Calculated properties

* CH3C(N)NC(CH2)CO adsorbed on Cu(111): rev-vdW-DF2 d_min(C–Cu), adsorbate C to surface Cu 1.97 angstrom, d_min(O–Cu), adsorbate O to surface Cu 2.15 angstrom, d_min(N–Cu), adsorbate N to surface Cu 1.95 angstrom, largest C-C bond length inside the adsorbate 1.52 angstrom, C-O bond length of the adsorbed species 1.25 angstrom, max. C-N bond length (adsorbate) 1.35 angstrom